crystal, symmetry, method, lowest ω_opt(Γ) (< 0 if imaginary) [cm^-1]
ordered Si0.5Sn0.5, "R-3m, rhombohedral", DFT (LDA), 32.56
YCoIn2, "Cmcm, orthorhombic", DFT-r2SCAN, 86.07